1. O vacancy in a sandwich of amorphous Al₂O₃ between TiN(001) electrodes, site in the amorphous Al₂O₃ film with 3 Al bonds, 8.7 Å from the electrode's outermost plane at interface 2, 8.6×10¹³ cm⁻²: HSE06 (remark: one site in one model; not checked against measurements) scavenging energy to move this site's O into the electrode (negative if favourable), on an inner site of the electrode's N, which is pushed towards the interface or into it 6.16 eV